First-principles data

Within r2SCAN+rVV10, In₄Ga₃Al (I4/mmm) is found to have an E_f of 0.13 eV/atom. Within DD-r2SCANH with spin-orbit coupling, InAlSe₃ (Cmc2₁) is found to have a theoretical VBM–CBM gap of 2.12 eV. Li₃NiIr₅Zn (Cm) was studied in r²SCAN, where its E_f equals -0.19 eV/atom. Cd₂SbAs (Pca2₁) (temperature: 600, bands: hse06, carriers: holes, doping: 19) was studied in AMSET without the carriers' screening of phonons (r2SCAN's bands fitted to HSE06's, with spin-orbit coupling), where its Seebeck coefficient calculated with AMSET at 600 K and a hole concentration of 10¹⁹ cm⁻³ equals 247 uV/K, its AMSET power factor S²σ at optimal hole doping at 600 K equals 11.9 μW/(cm K²), its maximum p-type power factor along the best axis at 600 K from AMSET equals 17.9 μW/(cm K²), its best-to-worst-axis S²σ ratio at 600 K from AMSET, at the hole concentration that maximises the best-axis S²σ equals 2.4 and its p-type zT_max at 600 K for an assumed κ_lat equals 0.47.